First-principles data

Task: estimate the optB88-vdW//rev-vdW-DF2 result for atomic H adsorbed on Al/Ni-terminated NiAl(110) precovered with 7.5 I per nm² (0.94 nm² cell) (remark: the same calculation in rev-vdW-DF2 missed its lab check on clean surfaces).
Answer: H<sub>2</sub>(g)-referenced formation energy 0.04 eV and change in adsorption energy relative to the clean surface (positive = weaker binding) 0.29 eV

Q: What does optB88-vdW//rev-vdW-DF2 give for Al(CH<sub>3</sub>)<sub>3</sub>Br on the Al-terminated (110) surface of D0₂₃ ZrAl<sub>3</sub> (remark: the same calculation in rev-vdW-DF2 missed its lab check)?
A: The formation energy taking Al(s), HBr(g), CH<sub>4</sub>(g) and H<sub>2</sub>(g) as the reference states is -0.76 eV.